Computed values

According to SevenNet-0 (machine-learned potential), a sheet of Pb2Sn2Se5S (remark: doubtful: it includes the strain energy of another functional's geometry) has an alloy formation energy referenced to the corresponding PbSnSe3 and PbSnS3 sheets of 1.011 meV/atom. According to HSE06@PBE, an As1 Ga2 P1(11-20) slab (P3m1, No. 156) (5.9 Å thick layer) has an ionization energy of 5.84 eV. According to HSE06@PBE, a chalcopyrite cadmium silicon arsenide(110) slab (I-42d, No. 122) (4.2 Å thick layer) has an electron affinity χ of 4.10 eV. As measured, CdSiAs2 (chalcopyrite, I-42d) has an electron affinity of 3.85 eV. According to r²SCAN, N substituting for O (NO) in I1 Na1 O4 (C2/c, No. 15) (1-in-16 replacement) (remark: doubtful) has a substitution energy E_sub of 4.58 eV.